DFT results

* trigonal NpFeTlO6 (space group P-31c, No. 163): r2SCAN+U average Bader volume of Tl 15.9 Å3, average Bader volume of Fe 7.7 Å3, average Bader volume of Np 14.0 Å3, average Bader volume of O 13.4 Å3